Calculated properties

DFT-HSE06 predicts that HfPtNi$_2$ (space group P4/mmm) has a compression modulus of 211 GPa.
DFT-PBEsol gives ordered Rb$_3$AuI$_{0.5}$Br$_{1.5}$ (space group C2) a compression modulus of 12 GPa.
DFT-PBEsol predicts that Nb$_6$W (space group C2/m) has a compression modulus of 197 GPa.
SevenNet-0 (machine-learned potential) predicts that La$_2$RuZn$_3$ (space group R$\bar{3}$m) (remark: doubtful: it relaxed to a cell whose proportions differ from the given one's by over 8%) has a compression modulus of 79 GPa.
PET-OMat-S (machine-learned potential) predicts that GeNb2SiSb2 (space group P-4m2) has a compression modulus of 122 GPa.
DFT (LDA) gives ZrPt3S8 (space group P-3m1) a compression modulus of 50 GPa.
DFT-PBEsol predicts that ScNiCoIn (space group F-43m) has a compression modulus of 134 GPa.
SevenNet-l3i5 (machine-learned potential) gives TaNbMo2 (space group Fm-3m) a compression modulus of 222 GPa.
DFT-HSE06 gives Zr$_3$Zn$_2$In (space group P4/mmm) a compression modulus of 102 GPa.
PET-MAD-S 1.6 (machine-learned potential) predicts that BaSiF6 (space group Fm-3m) has a compression modulus of 53 GPa.
SevenNet-l3i5 (machine-learned potential) predicts that KNaLiAlH$_6$ (space group F$\bar{4}$3m) has a compression modulus of 37 GPa.
MACE-MPA-0+D3(BJ) (machine-learned potential) predicts that NaAgGa$_2$S$_2$Te$_2$ (space group C2) has a compression modulus of 35 GPa.